DFT results

Formula; Symmetry; Case; Method; Remark; Result
In₇AlPSb₇; #6; Hg at the In position (site 6 of 7), 7.14% Hg substitution; MS1; -; mean density of states in a window of roughly ±0.4 eV centred on E_F 0.390 states/eV per atom
U3Ru2NiAl3; P31m; neutral U interstitial, 27-atom cell; DFT-PBEsol; -; "mean density of states in a window of roughly ±0.4 eV centred on E_F 1.841 states/eV per atom; electron spin polarization in an energy window around E_F 36.60 %; net spin magnetisation per cell 11.92 μ_B; maximum spin magnetic moment on a single atom 1.498 μ_B"
Sr₂Ir₂GaSi; #99; As at the Si position, substitution level 1/4; DFT (r2SCAN); -; mean density of states in a window of roughly ±0.4 eV centred on E_F 0.476 states/eV per atom
L12 NbRu₃; -; Hf at the Nb position, substitution level 1/8; DFT (r2SCAN); -; mean density of states in a window of roughly ±0.4 eV centred on E_F 1.083 states/eV per atom
Mo₃VSe₃Te₅; #156; neutral Se vacancy (site 1 of 3), calculated in a cell of 36 atoms; TASK; -; "mean density of states in a window of roughly ±0.4 eV centred on E_F 0.113 states/eV per atom; electron spin polarization in an energy window around E_F 62.20 %; net spin magnetisation per cell 5.007 μ_B; maximum spin magnetic moment on a single atom 2.164 μ_B"
Zr₁₃Re₂Te₁₂; #1; dopants close together; TM; -; mean density of states in a window of roughly ±0.4 eV centred on E_F 0.622 states/eV per atom
L12 AuCu3; Pm-3m; Hf substituting for Au, 1 in 8; hybrid DFT (HSE06); -; mean density of states in a window of roughly ±0.4 eV centred on E_F 0.266 states/eV per atom
ZrNi₄In; #216; Sn at the In position, 25% Sn substitution; AM05; -; mean density of states in a window of roughly ±0.4 eV centred on E_F 0.865 states/eV per atom
Ga₃BiSb₂Se₆Te₃; #157; -; r2SCAN+rVV10; -; mean density of states in a window of roughly ±0.4 eV centred on E_F 0.119 states/eV per atom
Y₂AuZn; #123; neutral Au vacancy, calculated in a cell of 32 atoms; DFT (r2SCAN); -; mean density of states in a window of roughly ±0.4 eV centred on E_F 0.657 states/eV per atom
Sc₈CAs₃S₃; #166; P at the As position, substitution level 1/6; hybrid DFT (HSE06); -; mean density of states in a window of roughly ±0.4 eV centred on E_F 0.412 states/eV per atom
BaGa₄; #139; Ca at the Ba position, substitution level 1/5; DFT-PBEsol; -; mean density of states in a window of roughly ±0.4 eV centred on E_F 0.257 states/eV per atom
Sr₃Rh₂Zn; #167; neutral Sr interstitial, calculated in a cell of 24 atoms; optB88-vdW; doubtful: the average over energy may be far from the value at the Fermi level itself, and can even change the other way; mean density of states in a window of roughly ±0.4 eV centred on E_F 0.507 states/eV per atom
Ti2AlC MAX phase; P63/mmc; Sc substituting for Ti, 1 in 16; revTPSS; -; mean density of states in a window of roughly ±0.4 eV centred on E_F 0.417 states/eV per atom
SrLa5Au6; Cmmm; -; DFT-PBEsol; -; "mean density of states in a window of roughly ±0.4 eV centred on E_F 0.856 states/eV per atom; Hill-averaged shear modulus G_H 20.32 GPa; Hill-averaged Young's modulus 55.51 GPa; ν_VRH 0.366; speed of sound (longitudinal, polycrystalline) 3.027 km s⁻¹; shear sound speed (polycrystalline) 1.391 km s⁻¹"
Mg2Ga; P-62m; Cd substituting for Mg (next to 6 Ga and 6 Mg), 1 in 24; DFT (r2SCAN); -; mean density of states in a window of roughly ±0.4 eV centred on E_F 0.380 states/eV per atom
MnPd₆Bi; #123; Pt at the Pd position (next to 2 Bi, 2 Mn and 8 Pd), substitution level 1/24; DFT-PBEsol; -; "mean density of states in a window of roughly ±0.4 eV centred on E_F 0.676 states/eV per atom; electron spin polarization in an energy window around E_F 11.30 %; net spin magnetisation per cell 18.77 μ_B; maximum spin magnetic moment on a single atom 3.993 μ_B"
YbCuSb; P63/mmc; neutral Cu vacancy, 24-atom cell; MVS; doubtful; mean density of states in a window of roughly ±0.4 eV centred on E_F 0.174 states/eV per atom
Y₄Ir₇Ge₆; #229; -; HISS; -; mean density of states in a window of roughly ±0.4 eV centred on E_F 0.275 states/eV per atom
LaPtSn₂; #11; -; HSE12s; -; mean density of states in a window of roughly ±0.4 eV centred on E_F 0.308 states/eV per atom
AgAu₃Cu₂Sn₂; #6; neutral Ag vacancy, calculated in a cell of 32 atoms; DFT-PBEsol; -; mean density of states in a window of roughly ±0.4 eV centred on E_F 0.345 states/eV per atom
Ta₄V₄Ga₃Ge; #10; -; DFT (r2SCAN); -; "mean density of states in a window of roughly ±0.4 eV centred on E_F 0.662 states/eV per atom; Hill-averaged shear modulus G_H 114.7 GPa; Hill-averaged Young's modulus 288.0 GPa; excess enthalpy over a mechanical mixture of Imma TaVGa and Imma TaVGe -12.15 meV atom⁻¹; ν_VRH 0.256; speed of sound (longitudinal, polycrystalline) 5.609 km s⁻¹"
Y4Au3Zn; P4/mmm; Ni substituting for Zn, 1 in 4; hybrid DFT (HSE06); -; mean density of states in a window of roughly ±0.4 eV centred on E_F 0.477 states/eV per atom
HfNb₁₁Mn₈Ru₄; #139; -; TPSS; -; mean density of states in a window of roughly ±0.4 eV centred on E_F 0.655 states/eV per atom
Y₂Pd₄Ga₃Ge; #115; neutral Pd vacancy (site 3 of 3), calculated in a cell of 30 atoms; hybrid DFT (HSE06); -; mean density of states in a window of roughly ±0.4 eV centred on E_F 0.416 states/eV per atom
YMnCo₄; #216; -; DFT (r2SCAN); -; "mean density of states in a window of roughly ±0.4 eV centred on E_F 0.844 states/eV per atom; electron spin polarization in an energy window around E_F -62.60 %; maximum spin magnetic moment on a single atom 3.977 μ_B"
NiPt; #12; neutral Ni vacancy (next to 4 Ni and 8 Pt), calculated in a cell of 32 atoms; BEEF-vdW; -; "mean density of states in a window of roughly ±0.4 eV centred on E_F 1.450 states/eV per atom; electron spin polarization in an energy window around E_F -42.23 %; net spin magnetisation per cell 15.3 μ_B; maximum spin magnetic moment on a single atom 0.814 μ_B"
Fe6SiGe2; P31m; -; r2SCAN+rVV10; -; "mean density of states in a window of roughly ±0.4 eV centred on E_F 0.457 states/eV per atom; electron spin polarization in an energy window around E_F -58.31 %; maximum spin magnetic moment on a single atom 2.651 μ_B"
Ir₃PtGe₄; #6; neutral Ge interstitial, calculated in a cell of 32 atoms; r2SCAN+D3(BJ); -; mean density of states in a window of roughly ±0.4 eV centred on E_F 0.178 states/eV per atom
Sr₂Pd₄AuGa₃; #115; neutral Au interstitial, calculated in a cell of 30 atoms; hybrid DFT (HSE06); doubtful: a label or description may not fit the structure that was computed; mean density of states in a window of roughly ±0.4 eV centred on E_F 0.354 states/eV per atom
Heusler MnCo₂Si; -; Li at the Co position, substitution level 1/16; DFT-PBEsol; -; "mean density of states in a window of roughly ±0.4 eV centred on E_F 0.374 states/eV per atom; electron spin polarization in an energy window around E_F 70.05 %; net spin magnetisation per cell 38 μ_B; maximum spin magnetic moment on a single atom 2.942 μ_B"
Sn3Ge7Si6; Cm; neutral Sn vacancy (site 2 of 3), 32-atom cell; DFT (r2SCAN); -; mean density of states in a window of roughly ±0.4 eV centred on E_F 0.161 states/eV per atom